Calculations on LiAgO [#65] with DFT-HSE06 (remark: doubtful: the cell and its end members may not have kept one structure) yield an energy of mixing from Li2O and Ag2O in the P42/mnm structure of -23.99 meV/atom.